Calculated properties

trigonal CrMoN2 in P-3m1 | optB88-vdW (remark: doubtful) | electronic DOS in a window of about ±0.2 eV centered on the Fermi energy: 0.673 states/eV per atom | average v_F: 4.398 10⁵ m/s
spinel LiZnNbO4, uniaxial strain ε = +1.6% along [001] | HSE06@PBE | calculated minimum vertical band gap: 5.001 eV
tetragonal TaNbO5 in I4mm, under 4 GPa | WC | average electron effective mass: 0.37 m_0
cubic Ba2AgSb in Fm-3m | PET-OMat-S (machine-learned potential) (remark: without LO-TO splitting) | maximum zone-center phonon frequency (no LO-TO splitting): 86 1/cm
diamond cubic Si in Fd-3m | HSE06 | calculated band gap: 1.2 eV [expt.: band gap 1.12 eV (cubic, 298 K)]
monoclinic HgFeV3O10 in C2/m | PBE+U | formation energy from the elements: -1.9 eV/atom
Cs2CuBiCl6 in P4/mmm | PBEsol (remark: doubtful) | electronic DOS in a window of about ±0.2 eV centered on the Fermi energy: 0.175 states/eV per atom
orthorhombic HfZrTi2O8 in Imm2 | PBE | atomic volume: 12 Å³ per atom
monoclinic CdZnGa4O8 in C2/m, biaxial ε_∥ = -1%, (001) plane | PBE | average electron effective mass: 0.19 m_0
tetragonal Ni6GaAl in P4/mmm, biaxial ε_∥ = +1.5%, (001) plane | PET-OMat-S (machine-learned potential) | E_strained − E_unstrained: 2.867 meV per atom | mean in-plane stress (negative in compression): 2.600 GPa
monoclinic BiGa2N3 in Cm | PBEsol | theoretical density: 7.927 g/cc | mean nearest-neighbor separation: 1.997 Å | lattice parameter a: 12.29 Å | b lattice parameter: 3.321 Å | lattice constant c: 8.733 Å | lattice angle β of the conventional cell: 113.4 deg
rhombohedral Sn4S7Se in R3m, biaxial ε_∥ = +3.6%, (0001) plane | MACE-MPA-0+D3(BJ) (machine-learned potential) | E_strained − E_unstrained: 17.49 meV per atom | mean in-plane stress (negative in compression): 3.109 GPa